| crystal | system | functional | remark | result |
|---|---|---|---|---|
| missing O atom near the interface of amorphous SiO2 with amorphous InGaZnO4 | depth in a-SiO2 = 5.6 Å, relative to interface 2 | TASK | one site in one model; shallow levels aren't counted | stable charge state at the VBM of amorphous InGaZnO4 2 e; thermodynamically stable charge state for E_F at the a-InGaZnO4 CBM 0.00 e |
| defect complex of N_O and H near the interface of amorphous Al2O3 on amorphous InGaZnO4 | depth in a-InGaZnO4 = 2.5 Å, relative to interface 1 | hybrid DFT (HSE06) | one site in one model; shallow levels aren't counted; the passivant doesn't stay bonded at the defect; includes a wider rearrangement of the stack; a more oxidized form may be more stable | stable charge state at the VBM of amorphous InGaZnO4 6 e |